DFT results

We ran r2SCAN+rVV10 on Hf0.5Zr0.5O2 in the polar orthorhombic Pca2_1 phase ((111) epitaxial film, biaxial strain of -2%, alloy modelled by one Hf16Zr16O64 SQS, spatially uniform switching where the spacer layers turn polar and the polar layers turn into spacers) and found that its mean anion displacement between the two polarization states, relative to the cations is 0.598 Å and its path-averaged effective charge of an anion is -1.97 e.